Cs2Rb2CdAs2 (R-3m, #166) was studied in r2SCAN+rVV10, where its formation energy equals -0.54 eV/atom.